## low-density non-crystalline InGaZnO4 (mass density 5.24 g/cm³), O atom (bonded to 2 In and 2 Zn at 1.92 to 2.16 Å), no defects, quench #2
r2SCAN with semicore states results
remark: such values missed their lab check; a learned potential made the glass
oxygen-17 quadrupolar coupling C_Q: 2.16 MHz

## a-SiO2 with an OH site density of 4.1 sites/nm², reaction [C2H3O2]* + MoO2Cl2 → Cl* + [C2H3O2]MoO2Cl at a full inhibitor layer of acetic acid (bound by AcOH + OH* → C2H3O2* + H2O; 3.4 per nm²), less one molecule per cell,, surface cell area 1.45 nm², p = 10 Pa
transition-state theory on rev-vdW-DF2//r2SCAN+rVV10 results
remark: not checked against measurements; one patch of a glass that a learned potential made; the slab has a lower form; with estimated vibrations
common logarithm of the forward reaction rate coefficient (per second, from the adsorbed state) at 400 °C: 2.0